First-principles data

Compound, System, Functional, Thermochemical onset at 0 K [eV]
the gas-phase dissociative ionization e⁻ + Me2C=CH2 → CH3C(CH)CH3 + H⁺ + 2 e⁻, parent molecule: isobutene, CCSD(T)//ωB97X-D3(BJ), 18.38